With hybrid DFT (HSE06), we obtain for tungsten incorporated on the indium sublattice (W<sub>In</sub>) in B1 InP (12.5% W substitution) a near-Fermi-level density of states (DOS, window half-width ≈ 0.4 eV) of 0.298 states/eV per atom. With DFT (PBEsol), we obtain for a neutral oxygen vacancy (V<sub>O</sub>) (site 2 of 2) in tetragonal Sr<sub>3</sub>Ag<sub>2</sub>Fe<sub>2</sub>O<sub>5</sub>S<sub>2</sub> [I4/mmm] (cell size N<sub>atoms</sub> = 28) (remark: not the ground state) a near-Fermi-level density of states (DOS, window half-width ≈ 0.4 eV) of 0.338 states/eV per atom, a spin polarization near E<sub>F</sub> of -47.50 %, a net spin magnetization integrated over the cell of 14.08 μB and a largest single-site spin moment (m<sub>max</sub>) of 2.917 μB. Calculations on lead incorporated on the tin sublattice (Pb<sub>Sn</sub>) in tetragonal Mg-Ag-Sn compound MgAg<sub>2</sub>Sn [P4/mmm] (on 1 of 8 sublattice sites) with r2SCAN+SOC yield a near-Fermi-level density of states (DOS, window half-width ≈ 0.4 eV) of 0.282 states/eV per atom. With TASK, we obtain for Ni substituting for Au in β-Ti3Au [Pm-3n] (25% Ni) a near-Fermi-level density of states (DOS, window half-width ≈ 0.4 eV) of 0.960 states/eV per atom. With HISS, we obtain for vanadium incorporated on the zirconium sublattice (site 1 of 2) in tetragonal Zr-In-Al compound Zr<sub>2</sub>InAl [I-4m2] (on 1 of 18 sublattice sites) a near-Fermi-level density of states (DOS, window half-width ≈ 0.4 eV) of 0.344 states/eV per atom. With MS0, we obtain for a neutral Sn vacancy in SrPd2GaSn [P4/nmm] (30-atom cell) a near-Fermi-level density of states (DOS, window half-width ≈ 0.4 eV) of 0.502 states/eV per atom. Calculations on zirconium incorporated on the titanium sublattice (Zr<sub>Ti</sub>) (site 2 of 2) in tetragonal Ti-Cr-Pt compound Ti<sub>3</sub>CrPt<sub>12</sub> [P4/mmm] (on 1 of 6 sublattice sites) with DFT (PBEsol) yield a near-Fermi-level density of states (DOS, window half-width ≈ 0.4 eV) of 0.620 states/eV per atom, a spin polarization near E<sub>F</sub> of 37.60 %, a net spin magnetization integrated over the cell of 6.553 μB and a largest single-site spin moment (m<sub>max</sub>) of 3.130 μB. With DFT (PBEsol), we obtain for copper incorporated on the niobium sublattice (Cu<sub>Nb</sub>) in β-W-type Nb<sub>3</sub>In (on 1 of 24 sublattice sites) a near-Fermi-level density of states (DOS, window half-width ≈ 0.4 eV) of 1.095 states/eV per atom. Calculations on a neutral rhodium-on-magnesium antisite defect (Rh<sub>Mg</sub>) (next to 3 Rh) in hexagonal Ba-Mg-Rh-Cu compound Ba<sub>4</sub>Mg<sub>2</sub>RhCu [P-6m2] (cell size N<sub>atoms</sub> = 32) with DFT (r2SCAN) yield a near-Fermi-level density of states (DOS, window half-width ≈ 0.4 eV) of 0.844 states/eV per atom. Calculations on strontium incorporated on the calcium sublattice (Sr<sub>Ca</sub>) in rhombohedral Ba-Ca compound BaCa [R-3m] (on 1 of 16 sublattice sites) with DFT (r2SCAN) yield a near-Fermi-level density of states (DOS, window half-width ≈ 0.4 eV) of 1.404 states/eV per atom. With rev-vdW-DF2, we obtain for Lu substituting for Pd in δ-Pd2Al3 [P-3m1] (1 in 12) a near-Fermi-level density of states (DOS, window half-width ≈ 0.4 eV) of 0.249 states/eV per atom. With DFT (r2SCAN), we obtain for arsenic incorporated on the silicon sublattice (As<sub>Si</sub>) in trigonal Y<sub>3</sub>Ag<sub>3</sub>Si<sub>2</sub>Ge [P31m] (on 1 of 6 sublattice sites) a near-Fermi-level density of states (DOS, window half-width ≈ 0.4 eV) of 0.192 states/eV per atom. With r2SCAN+rVV10, we obtain for copper incorporated on the cobalt sublattice (Cu<sub>Co</sub>) in CsCl-type CoSi [Pm-3m] (on 1 of 16 sublattice sites) a near-Fermi-level density of states (DOS, window half-width ≈ 0.4 eV) of 0.466 states/eV per atom, a spin polarization near E<sub>F</sub> of -58.25 %, a net spin magnetization integrated over the cell of 12.85 μB and a largest single-site spin moment (m<sub>max</sub>) of 0.984 μB. Calculations on Br substituting for O in CuO [P42/mmc] (1 in 16) with DFT (PBEsol) (remark: doubtful: a missing or small moment may come from starting with too little spin, or none) yield a near-Fermi-level density of states (DOS, window half-width ≈ 0.4 eV) of 0.561 states/eV per atom. Calculations on Fe2Si [P-3m1] with DFT (PBEsol) yield a near-Fermi-level density of states (DOS, window half-width ≈ 0.4 eV) of 0.674 states/eV per atom, a spin polarization near E<sub>F</sub> of 22.91 % and a largest single-site spin moment (m<sub>max</sub>) of 2.551 μB. Calculations on a neutral tantalum-on-tungsten antisite defect (Ta<sub>W</sub>) (next to 1 Mo and 7 Ta) in orthorhombic Ta-W-Mo compound Ta<sub>5</sub>W<sub>6</sub>Mo [Immm] (cell size N<sub>atoms</sub> = 24) with DFT (PBEsol) yield a near-Fermi-level density of states (DOS, window half-width ≈ 0.4 eV) of 0.635 states/eV per atom.